Formula	Symmetry	System	Functional	Remark	ρ × λ parallel to the c axis [10⁻¹⁶ Ω m²]
V2MoAu	P4/mmm, No. 123	-	DFT-r2SCAN	doubtful	7.941
BaMgAg2In2	P-3m1, No. 164	-	DFT-r2SCAN	-	73.33
Pt3CuAl2	P4/mmm, No. 123	-	DFT-PBEsol	-	26.50
ordered Sc2In0.5Al0.5	P-6m2, No. 187	-	DFT-r2SCAN	-	9.031
Ti2TaNbGe2	P-4m2, No. 115	in the Sc2TaNbGe2 lattice	DFT-r2SCAN	-	21.88
Cu2AuZn3	P4/mmm	-	DFT-PBEsol	-	9.279
Ca2AgY	P4mm, No. 99	-	DFT-PBEsol	doubtful	17.12
CaMgZn2Al	I-4m2	-	DFT-PBEsol	-	10.68
NiCo2SiGe	P-6m2, No. 187	at a pressure of 3 GPa	DFT-PBEsol	-	15.67
SrLa	P-3m1, No. 164	in the CaLa lattice	DFT-r2SCAN	-	30.38
NiRh2Al3	P-3m1	-	DFT-r2SCAN	-	9.532
SrAgSi3	I4mm, No. 107	in the SrAgGe3 lattice	DFT-PBEsol	-	58.35
BaIr	R-3m, No. 166	-	BEEF-vdW	-	97.29
TaCu5	P-62m, No. 189	-	DFT-r2SCAN	-	20.28
LiPdH	P4/mmm, No. 123	-	BEEF-vdW	-	15.26
Au	R-3m, No. 166	-	vdW-DF-C09	-	8.994
SrGaN	P4/nmm, No. 129	-	DFT-r2SCAN	-	60.75
BaGe2	I41/amd, No. 141	in the BaSi2 lattice	DFT-PBEsol	doubtful: two programs disagree under PBEsol	40.14
ordered Ga0.4Al0.6	R-3m, No. 166	-	DFT-r2SCAN	-	5.552
Ag3In2	P-3m1, No. 164	-	DFT-PBEsol	-	14.88
Au5In	R32, No. 155	-	DFT-PBEsol	-	9.922
Y3Cu2Al	P4/mmm, No. 123	-	DFT-r2SCAN	-	22.88
Hf2ZrCN2	I4/mmm, No. 139	-	DFT-r2SCAN	-	21.83
Sn5C	P3m1	-	DFT-PBEsol	-	62.04